DFT results

PBE predicts that a sheet of LaYGeI2 (R3m) (1 layer) (remark: doubtful) has a CBM depth below vacuum of 4.35 eV.
PBEsol gives a neutral Cr-on-Fe antisite in CrFeB4 (P-6m2) (24-atom cell) a mean outward displacement of first-shell atoms from the defect site of 0.008 Å and a maximum displacement of a host atom from its unrelaxed position of 0.018 Å.
LDA predicts that a (110)-oriented film of HfRu (film thickness ~11 Å) has a work function of 4.59 eV.
PBEsol predicts that Ta2WCN2 (Amm2) has an E_f of -0.91 eV atom⁻¹.
PBEsol predicts that Zn2SSe (P3m1) has a lattice parameter along the a axis of 3.885 Å and a lattice constant c of 25.46 Å.
vdW-DF-cx predicts that a sulfur atom occupying a bromine lattice site (S_{Br}) in CdI2-type MgBr2 (P-3m1) (1-in-18 doping, with -0.5% equibiaxial strain parallel to (0001)) has a net spin magnetisation per cell of 1 μ_B and a largest atomic spin magnetic moment of 0.719 μ_B.
HSE06 gives ordered ZnTe0.25S0.75 (P-43m) a calculated bandgap energy of 2.25 eV.
r²SCAN gives the (010) ordered In0.75Ga0.25Te surface (P-1) (slab thickness = 7.0 Å) (remark: doubtful: it includes the strain energy of another functional's geometry) a surface energy of 0.40 J/m2.